DFT results

We ran r²SCAN on Nb3ScO6 (space group No. 182) (temperature: 300) and found that its κL along the highest-κ direction at 300 K (r2SCAN, BTE) is 33.40 W/(m K), its average LTC at 300 K excluding isotope scattering, from r2SCAN Boltzmann transport calculations is 26.18 W/(m K), its 4ph scattering rate Γ_4ph normalised by the total rate for heat-carrying modes at 300 K (BTE with r2SCAN force constants) is 2.0 %, its phonon mean-free-path at a normalised accumulated thermal conductivity of 0.5 at 300 K (Peierls–Boltzmann equation, r²SCAN) is 67.7 nm, its r2SCAN phonon thermal conductivity in the a direction at 300 K from Boltzmann transport theory is 33.40 W/(m K) and its b-axis κl at T = 300 K obtained by solving the BTE with the r²SCAN functional is 33.40 W/(m K).
We ran r²SCAN on Ga2Cd2TlK3Rb2Se8 (space group No. 4) (temperature: 300) and found that its κL along the highest-κ direction at 300 K (r2SCAN, BTE) is 0.37 W/(m K), its average LTC at 300 K excluding isotope scattering, from r2SCAN Boltzmann transport calculations is 0.27 W/(m K), its 4ph scattering rate Γ_4ph normalised by the total rate for heat-carrying modes at 300 K (BTE with r2SCAN force constants) is 19.5 %, its phonon mean-free-path at a normalised accumulated thermal conductivity of 0.5 at 300 K (Peierls–Boltzmann equation, r²SCAN) is 7.5 nm, its r2SCAN phonon thermal conductivity in the a direction at 300 K from Boltzmann transport theory is 0.22 W/(m K) and its b-axis κl at T = 300 K obtained by solving the BTE with the r²SCAN functional is 0.37 W/(m K).